Simulation summary

| formula | space group | case | method | volume [Å³ per atom] |
|---|---|---|---|---|
| In$_{2}$NP | #160 | - | PET-OMat-S (machine-learned potential) | 21.0 |
| MoAg | #65 | -1% uniaxial strain along [001] | PET-OMAD-S (machine-learned potential) | 15.7 |